DFT results

Formula & Symmetry & Case & Theory & Remark & Result \\
\hline
ordered AlSb$_{0.125}$As$_{0.875}$ & F-43m, #216 & N interstitial defect, ordered alloy & HSE & a lower state may be missing; a further charge may be stable; this method missed its lab check & highest stable charge state 1 e; lowest value of q among the stable charge states -3 e \\
atomic O adsorbed on Al/Co-terminated CoAl(110) precovered with 6.6 AlCl per nm² & - & 0.91 nm² cell & optB88-vdW//rev-vdW-DF2 & the same calculation in rev-vdW-DF2 missed its lab check on clean surfaces & E$_f$ (vs. H$_2$O(g), H$_2$(g)) -0.81 eV; ΔΔE_ads vs. clean surface (positive = weaker binding) 0.11 eV \\
GaAs(110) surface with every topmost Ga capped by one OH and every topmost As by one H & - & In atom (in C2H6In; bonded to 2 C, and to 2 O of the surface) of the adsorbed product of the step O-H* + InMe3 → O-InMe2* + CH4, at a coverage of 0.74/nm² & HSE06 ΔSCF on r²SCAN+rVV10 geometries & its lab check passed, but had no case like this; the surface is metastable, as it has a lower form; its calibration, in a metal, may not carry over; the product may have lower forms & BE(In 3d5/2) relative to E$_{vac}$ of the surface prior to adsorption (single-line experimental calibration) 448.85 eV \\
β-Si3N4(0001) with 6.0 NH2 and 6.0 NH per nm² & - & band of the skeletal bend at Mo bonded to four N (mixed with the skeletal bend at N bonded to two C and Mo; 2 modes per cell) at the reacting site after the step N-H* + Mo(NtBu)2(NMe2)2 → N-Mo(NtBu)2(NMe2)* + HNMe2, 1.5 nm² cell & rev-vdW-DF2 & not checked against measurements; the product may have lower forms; less sure, as it couples to atoms that were held & IR intensity per cell from the dynamic dipole normal to the surface 1.9 km/mol \\
magnesium oxide (MgO) & - & B replacing Mg paired with Ti replacing Mg, q = +1, S = 1, approximate C1 symmetry & HSE & - & sum of B atomic spin populations 0.01 electrons; sum of Mg atomic spin populations 0.08 electrons; sum of O atomic spin populations 0.25 electrons; sum of Ti atomic spin populations 1.66 electrons \\
amorphous In2O3 & - & In atom (bonded to 6 O; 3.60 Å from the defect) at interstitial H (charge +1; as a hydroxyl; nearest metals In at 2.4 Å, In at 2.4 Å, In at 2.5 Å, In at 2.7 Å and In at 3.5 Å) & r²SCAN & such values missed their lab check, which had only other elements; a learned potential made the glass; the structure isn't a minimum in HSE06 & QCC C_Q for In-115 176 MHz; EFG asymmetry parameter η 0.26 \\
Mg/Ta co-doped tetragonal Hf$_{0.5}$Zr$_{0.5}$O$_2$ (P42/nmc) with 6.25% Mg and 12.5% Ta on the cation sites & - & fully relaxed, single Hf$_{13}$Zr$_{13}$Ta$_4$Mg$_2$O$_{64}$ SQS & r²SCAN+rVV10 & not checked against measurements; the tetragonal cell is distorted, and is tetragonal only on average & short lattice constant of the pseudocubic cell 5.042 angstrom; intermediate pseudocubic lattice parameter 5.057 angstrom; maximum pseudocubic lattice parameter 5.186 angstrom \\
surface step SiI$_3$CH$_3$* → CH$_3$* + SiI$_3$* on molybdenum/silicon-terminated tetragonal MoSi$_2$(110) & - & - & harmonic transition-state theory on optB88-vdW//rev-vdW-DF2 & the same calculation in rev-vdW-DF2 missed its lab check on barriers; a much lower path may exist & lg(k$_{fwd}$/s⁻¹) at 200 °C -5.7; lg(k$_{fwd}$/s⁻¹) at 300 °C -2.3; lg(k$_{fwd}$/s⁻¹) at 400 °C 0.1; log10 k$_b$ (s⁻¹ per site, unit coverages) at 300 °C 0.8; log10 of the reaction probability per incident gas molecule at 300 °C 0.0 \\
diamond-cubic Ge & Fd-3m & Al on Ge's site next to interstitial Li, at the measured lattice, charge 0, C3v symmetry, atom: the defect's Li, with 1 Al and 9 Ge as neighbours & r²SCAN & - & highest local vibrational mode (LVM) frequency with only this atom allowed to move 353 cm⁻¹; middle principal Einstein frequency of the atom with the rest of the lattice held fixed 343 cm⁻¹; lowest principal Einstein frequency of the atom with the rest of the lattice held fixed 341 cm⁻¹ \\
substitutional Y on the Ta site in amorphous Ta$_{50}$N$_{32}$O$_{18}$ & - & site average & r²SCAN & not checked against measurements; a learned potential made the glass; sites were chosen for an easy hop of the host's atom & energy barrier for hopping into an adjacent Ta vacancy 0.48 eV \\
the aqueous cleavage of the Ge-Si bond of GeH3-SiH3 (a cluster model of SiGe) by water (helped by NH3) & - & 3 further explicit waters, etchant at 1 mol/L, direct path with no adduct & ωB97M-V/C-PCM//B3LYP-D4 & this method missed its lab check; the change with temperature is unreliable; rough, as its top isn't a saddle; ωB97M-V's barriers for Ge and SiGe are far above those from measured etch rates & log₁₀(k$_{TST}$/s⁻¹) per bond (80 °C, [etchant] = 1 M) -11.7 \\
monoclinic HfO$_2$ & - & Ti replacing Hf paired with a Li interstitial defect, charge 0, spin 1/2, about C1 symmetry, nucleus: O with 2 Hf at 2.04 to 2.12 Å, 1 Li at 2.10 Å and 1 Ti at 2.12 Å, 2.12 Å from the atom with the most spin & HSE & - & ¹⁷O principal hyperfine coupling constant (smallest in magnitude) -2.82 MHz; principal component of A(¹⁷O) with the second-largest magnitude 4.81 MHz; ¹⁷O HFC principal value A$_{ii}$ (greatest in magnitude) 4.86 MHz; core contribution to the ¹⁷O Fermi contact term 0.83 MHz \\